Within PBEsol+D3, Sb4SiS8 (space group F-43m, no. 216) is found to have a mean electron mass of 0.31 electron masses.